First-principles data

compound  symmetry  functional  result
HfCuGa5  P4/mmm  r2SCAN meta-GGA  electrons per atom (filled shells, Ga 4p) 2.1; band centre from the Fermi level (filled shells, Ga 4p) -4.40 eV
TaMo10  C2/m  r2SCAN meta-GGA  colour CIELAB (L*) 81; colour CIELAB (a*) 1; colour CIELAB (b*) 0.00; colour CIELAB (C*) 1
TiSbTe4  C2/m  r²SCAN+rVV10  reflectance (450 nm) 49 %; reflectance (550 nm) 43 %; reflectance (633 nm) 41 %; reflectance (650 nm) 42 %
triclinic C10H10Br2Cl4CuN2  P-1, triclinic  r²SCAN+rVV10  energy above hull 218 meV/atom; cohesive energy 4.43 eV/atom; density 2.22 g/cm³
CeBiNpN2  I4mm  r2SCAN meta-GGA  electrons per atom (filled shells, Ce 5d) 1.7; band centre from the Fermi level (filled shells, Ce 5d) -3.30 eV; electrons per atom (filled shells, Ce 4f) 1.0; band centre from the Fermi level (filled shells, Ce 4f) -1.45 eV; electrons per atom (filled shells, Bi 6s) 1.7; band centre from the Fermi level (filled shells, Bi 6s) -10.42 eV
rhombohedral Na4Sc3CrSe8  R-3m, rhombohedral  r2SCAN meta-GGA  Curie Weiss temperature -31 K
monoclinic C4H14Cl2N2O  C2/c, monoclinic  r²SCAN+rVV10  electron density of states mass 0.76 m_e; effective density of conduction states at 300 K 1.7e+19 per cm³; distance to the next conduction band 0.45 eV; hole mass 14 m_e; hole density of states mass 16 m_e; effective density of valence states at 300 K 1.6e+21 per cm³
SrNb10SiO19  P63  r²SCAN shifted to the HSE06 gap  refractive index at long wavelengths 3.12; electronic permittivity 9.71; refractive index at 589 nm 3.13; birefringence at long wavelengths 0.322; birefringence at 589 nm 0.467; onset of direct absorption at 1 per μm 1.20 eV